Simulation summary

## F6 Sb1 Sc1 [#9]
r2SCAN+rVV10 results
net magnetic moment μ: 0.00 μB per atom

## C1 In2 Ti1 [#129]
r²SCAN results
net magnetic moment μ: 0.00 μB per atom

## La1 N3 Yb2 [#164]
r²SCAN results
net magnetic moment μ: 0.00 μB per atom

## AlSi3C3N [R3m]
r²SCAN results
net magnetic moment μ: 0.00 μB per atom

## Fe7 Si1 [#200]
r²SCAN results
net magnetic moment μ: 2.24 μB per atom

## Re1 Sc2 [#12]
r²SCAN results
remark: the magnetic order is undecided
net magnetic moment μ: 0.05 μB per atom

## AgSiF6 [P-1]
r²SCAN results
remark: the magnetic order is undecided
net magnetic moment μ: 0.12 μB per atom

## Nb1 O4 Se1 [#1]
HSE06+D3 results
net magnetic moment μ: 0.00 μB per atom

## O5 Pd1 Ru1 Y1 [#15]
r²SCAN results
net magnetic moment μ: 0.00 μB per atom

## Mg3 O5 Ta1 [#13]
r²SCAN results
net magnetic moment μ: 0.00 μB per atom

## PdZrO3 [P4/mmm]
r²SCAN results
net magnetic moment μ: 0.00 μB per atom

## Bi2 S5 Si1 [#14]
HSE06+D3 results
net magnetic moment μ: 0.00 μB per atom

## MgZnS2 [Pna21]
r2SCANh results
net magnetic moment μ: 0.00 μB per atom

## Al2 As4 W1 [#1]
r2SCAN+rVV10 results
remark: the magnetic order is undecided
net magnetic moment μ: 0.00 μB per atom

## Mo2 N3 Y1 [#10]
r²SCAN results
net magnetic moment μ: 0.00 μB per atom

## Cu1 Fe1 O5 Rh2 [#36]
r2SCAN+U+rVV10 results
remark: the magnetic order is undecided
net magnetic moment μ: 0.33 μB per atom